DFT results

Task: estimate the vdW-DF2 result for the intermetallic VIr2(101) surface in I41/amd (3.7 Å film).
Answer: density of states within about 0.2 eV of the Fermi level 0.893 states/eV per atom and largest spin moment on one atom 0.000 μB

Task: estimate the r2SCAN meta-GGA result for the Hf8C2N3(110) surface in C2/m (11.0 Å film).
Answer: density of states within about 0.2 eV of the Fermi level 0.593 states/eV per atom

Q: What does DFT (PBEsol) give for CaZnGe (calcium zinc germanide) in P-62m?
A: The density of states within about 0.2 eV of the Fermi level is 0.132 states/eV per atom, the shear modulus (Hill average) is 42.38 GPa, the Young's modulus (Hill average) is 103.0 GPa, the elastic constant C11 is 108.5 GPa, the elastic constant C12 is 27.53 GPa and the elastic constant C13 is 39.87 GPa.

Task: estimate the DFT (PBEsol) result for the (10-11) surface of Ta7Ir6 in R-3m (13.4 Å film).
Answer: density of states within about 0.2 eV of the Fermi level 0.972 states/eV per atom

Q: What does r²SCAN+rVV10 give for intermetallic WCoPt2 in I4/mmm?
A: The density of states within about 0.2 eV of the Fermi level is 1.048 states/eV per atom, the mean Fermi velocity is 2.712 10⁵ m/s, the spin polarisation near the Fermi level is -43.64 % and the largest spin moment on one atom is 1.678 μB.

Q: What does HSE06 hybrid DFT give for the intermetallic TiW4(110) surface in I4/m (14.9 Å film)?
A: The density of states within about 0.2 eV of the Fermi level is 0.616 states/eV per atom.

Task: estimate the mBEEF result for Ti2CF2 in P-3m1.
Answer: density of states within about 0.2 eV of the Fermi level 0.357 states/eV per atom

Q: What does HSE06 hybrid DFT give for the intermetallic Pt4Cu3Sn(100) surface in I4/mmm (6.0 Å film)?
A: The density of states within about 0.2 eV of the Fermi level is 0.388 states/eV per atom.